Simulation summary

| Formula | System | Functional | Remark | Thermochemical threshold energy at 0 K [eV] |
|---|---|---|---|---|
| the gas-phase dissociative electron attachment e⁻ + Ru(dmae)2 → Ru(dmae) + dmae⁻ | dmae: 2-dimethylaminoethoxo | ωB97M-V//ωB97X-D3(BJ) | not checked against measurements; a ground state's spin is unsure | 3.40 |
| Ta(NH2) + Cl⁺ + 2e⁻ channel in the electron ionization of gas-phase TaCl(NH2) | - | ωB97M-V//ωB97X-D3(BJ) | not checked against measurements; a ground state's spin is unsure; spin-contaminated | 18.01 |
| the gas-phase ion-pair formation e⁻ + Si(OMe)2(OEt) → Si(OMe)2⁺ + OEt⁻ + e⁻ | - | B2GP-PLYP-D3(BJ)//ωB97X-D3(BJ) | not checked against measurements | 9.66 |
| dissociative electron capture by gaseous RuBr3 to give RuBr2⁻ and atomic bromine | - | CCSD(T)//ωB97X-D3(BJ) | not checked against measurements | -0.85 |